{"compound": "gallium dangling bond bonded to three N with Ge substituted for the gallium atom, near the interface of Si3N4 on the polar faces of Al0.25Ga0.75N", "system": "in the Al0.25Ga0.75N layer, 0.6 Å from its metal-polar (0001) boundary with Si3N4 (interface 1)", "method": "HSE06", "remark": "one site in one model; this method missed its lab check", "thermodynamic charge transition level ε(+2/+1) referenced to the Al0.25Ga0.75N valence band maximum [eV]": 1.44, "thermodynamic charge transition level ε(+1/0) referenced to the Al0.25Ga0.75N valence band maximum [eV]": 1.70}
{"compound": "Ga-site vacancy close to the interface of SiO2 on the polar Al0.25Ga0.75N faces", "system": "3.9 Å inside Al0.25Ga0.75N from its N-polar (000-1) interface with SiO2 (interface 2), bonded to 4 N", "method": "TASK", "remark": "one site in one model; the same calculation in HSE06 missed its lab check", "thermodynamic charge transition level ε(0/-1) referenced to the Al0.25Ga0.75N valence band maximum [eV]": 1.04}